Computed values

formula; symmetry; system; theory; CBM depth below vacuum [eV]
MgZn2SSe2; Imm2, no. 44; (1 0 0)-oriented surface, d_slab = 9.9 Å; DFT-PBEsol; 3.67
Pb5S3Se2; I4/mmm; (110) surface, 12.0 Å film; DFT-r2SCAN; 3.01